Calculated properties

r2SCAN-L gives monoclinic S3Se3Sn4 [P2/m, No. 10] (remark: doubtful: it includes the strain energy of another functional's geometry) an energy relative to the composition-weighted average of Sn2Se3 and Sn2S3 in their R-3m forms of 8.025 meV/atom.